DFT results

According to r2SCAN meta-GGA, Cu2ZnAl in Pmm2, #25 has a 3d orbital population per Cu atom (occupied states) of 9.8, a centre of gravity of the occupied Cu 3d states with respect to the Fermi energy of -3.74 eV, a 3d orbital population per Zn atom (occupied states) of 10, a centre of gravity of the occupied Zn 3d states with respect to the Fermi energy of -7.90 eV, a 3p orbital population per Al atom (occupied states) of 2.9 and a centre of gravity of the occupied Al 3p states with respect to the Fermi energy of -4.27 eV.
At the r2SCAN meta-GGA level, Gd2Ni12As7 in P-6, #174 shows a magnetization of 0.004 T and a P(EF) of -5 %.
At the r2SCAN meta-GGA level, BaAgAu2In in I-4m2, #119 shows an interband part of Im ε(ω) at a photon energy of 0.5 eV of 59, an interband part of Im ε(ω) at a photon energy of 0.75 eV of 46, an interband part of Im ε(ω) at a photon energy of 1 eV of 35, an interband part of Im ε(ω) at a photon energy of 1.25 eV of 28, an interband part of Im ε(ω) at a photon energy of 1.5 eV of 19 and an interband part of Im ε(ω) at a photon energy of 2 eV of 10.
According to r2SCAN+U shifted to the HSE06 gap, Ca2FeTaO6 in P21/c has a static index of refraction (electronic only) of 2.10, an ion-clamped dielectric constant of 4.41, a refractive index at 589 nm of 2.17, a birefringence in the long-wavelength limit of 0.011, a birefringence (λ = 589 nm) of 0.013 and an Abbe number of 22.
At the r2SCAN meta-GGA level, LaCe3O4Se3 in Amm2 shows a volume of 20.6 Å3/atom.
At the r2SCAN+rVV10 level, ordered BaSe0.75S0.25 in Cmmm, #65 shows a compression modulus of 42 GPa.
At the HSE06 hybrid DFT level, NaLi3BaB6O12 in R-3, #148 shows a calculated lowest direct bandgap of 7.16 eV and a calculated electronic band gap Eg with SOC included of 7.16 eV.
According to r2SCAN meta-GGA, YPd2Sn2 in I4/mmm, #139 has a worst-axis ρ0λ of 15.6 ×10⁻¹⁶ Ω m².
At the r2SCAN+rVV10 shifted to the HSE06 gap level, Ga2TeSe4 in I4/m, #87 shows a calculated E_onset − Eg of 0.34 eV, a direct-transition absorption onset at α = 10 × 10⁴ cm⁻¹ of 2.69 eV, a 589 nm absorption coefficient due to k-conserving transitions of 0.00 per μm and a theoretical maximum power conversion efficiency of a 0.5 μm thick solar cell from direct absorption of 10.1 %.
At the r2SCAN meta-GGA level, VW in P21/m, #11 shows a spectral width of the hyperbolic regime of 0.00 eV and an average imaginary part of the interband relative permittivity (800–2500 nm) of 34.
According to r2SCAN+rVV10, Rb3Ba2NpTe6 in C2/m, #12 has an EFG Vzz (Ba) of 2.51 ×10²¹ V/m², an EFG asymmetry parameter η at the Ba site of 0.30, an absolute value of the nuclear quadrupole coupling constant of barium of 14.3 MHz and a highest NQR transition frequency for Ba of 7.28 MHz.
At the r2SCAN meta-GGA level, SrAg4P2 in R-3m, #166 shows a volume of 19.9 Å3/atom.